| Formula | Space group | Functional | K0 [GPa] |
|---|---|---|---|
| NaBaZnBi | F-43m | GGA-PBEsol | 26 |
| Cd₃Hg₂ZnTe₆ | P3m1 | r²SCAN | 41 |